DFT results

Crystal, System, Theory, Remark, "Back-bond strength as mean ICOHP before modification, Ru–Ru bonds that stay intact at surface Ru bonding to 1 added N [eV]", "Mean ICOHP of the intact Ru–Ru back bonds after modification, for surface Ru bonded to 1 added N [eV]"
"ruthenium (10-10) surface, bare before adsorption, with 17.4 × 10¹⁴ N atoms/cm² adsorbed", 0.92 nm² cell, r2SCAN+rVV10, "a rebuilt layer, which a real surface needn't reach; from a provisional projection; r2SCAN+rVV10's magnetism here may be an artefact", -1.50, -1.34